PBEsol gives Si: silicon with 1 Na added and 3 Si removed, in charge state −1, structure dd873f an energy referenced to the starting point of -2.34 eV.